Calculated properties

ωB97X-D3(BJ) predicts that gaseous Mg(EtCp)(OH)⁺ (doublet, cation of: (ethylcyclopentadienyl)(hydroxo)magnesium) has a net Hirshfeld charge on the Mg atom of 0.66 e, a Hirshfeld charge on the EtCp ligand of 0.69 e, a Hirshfeld charge of the hydroxo ligand of -0.35 e, a Hirshfeld spin population on the Mg atom of 0.04, an EtCp ligand Hirshfeld spin population of 0.95 and a sum of Hirshfeld spin populations on O and H of the hydroxo ligand of 0.01.